{"compound": "HfMnLiS₄", "space_group": "Imma", "method": "DFT-r2SCAN", "splitting between the top valence band and the next same-spin band [eV]": 0.28}
{"compound": "U₂CrSrN₅", "space_group": "Immm", "method": "DFT-r2SCAN", "splitting between the top valence band and the next same-spin band [eV]": 0.19}
{"compound": "ZnMo2O4", "space_group": "P1", "method": "r²SCAN+U", "splitting between the top valence band and the next same-spin band [eV]": 0.01}
{"compound": "CrMnSb₂O₈", "space_group": "Cmmm", "method": "r²SCAN+U", "splitting between the top valence band and the next same-spin band [eV]": 0.37}
{"compound": "FeAcO₃", "space_group": "Imma", "method": "r²SCAN+U", "splitting between the top valence band and the next same-spin band [eV]": 0.00}
{"compound": "CrSc₂Tl₃S₆", "space_group": "C2/m", "method": "DFT-r2SCAN", "splitting between the top valence band and the next same-spin band [eV]": 0.83}
{"compound": "Cu₂Na₂TeO₆", "space_group": "C2/m", "method": "DFT-r2SCAN", "splitting between the top valence band and the next same-spin band [eV]": 0.00}
{"compound": "Bi₂EuCa₃O", "space_group": "I4mm", "method": "r²SCAN+rVV10", "splitting between the top valence band and the next same-spin band [eV]": 0.00}
{"compound": "VP₄O₁₂", "space_group": "C2/c", "method": "r²SCAN+U", "splitting between the top valence band and the next same-spin band [eV]": 0.59}
{"compound": "Cu₆La₂CaBa₃O₁₃", "space_group": "Cm", "method": "DFT-r2SCAN", "splitting between the top valence band and the next same-spin band [eV]": 0.11}
{"compound": "Sr2CrTaO6", "space_group": "I4/m", "method": "r²SCAN+U", "splitting between the top valence band and the next same-spin band [eV]": 0.27}
{"compound": "Mo₃TiSr₄O₁₂", "space_group": "P2/m", "method": "r²SCAN+U", "splitting between the top valence band and the next same-spin band [eV]": 0.00}
{"compound": "IrFe₂Sr₃O₉", "space_group": "P3̄m1", "method": "r²SCAN+U", "splitting between the top valence band and the next same-spin band [eV]": 0.00}
{"compound": "Ag2NiSnF8", "space_group": "P2/m", "method": "r²SCAN+U", "splitting between the top valence band and the next same-spin band [eV]": 0.00}
{"compound": "MnPbLi₂I₆", "space_group": "R3", "method": "r²SCAN+U+rVV10", "splitting between the top valence band and the next same-spin band [eV]": 0.02}
{"compound": "FeLi₄GeO₆", "space_group": "C2", "method": "r²SCAN+U", "splitting between the top valence band and the next same-spin band [eV]": 0.95}